Computed values

Crystal	Symmetry	Case	Functional	Calculated minimum direct energy gap [eV]
W3MoS5Se3	P3m1	-0.8% uniaxial strain along [11-20]	B3LYP	1.944